Simulation summary

With r2SCAN+rVV10, we obtain for GaOBr (Pmmn) a min. optical phonon freq. (Γ point) of 66 cm^-1 and a maximum phonon frequency ω_max at Γ (with NAC) of 727 cm^-1.